Computed values

(CH3)2NH adsorbed on the clean Cu(111) surface, coverage 1.14 per nm², intact / rev-vdW-DF2 / shortest bond from adsorbate N to surface Cu 2.15 Å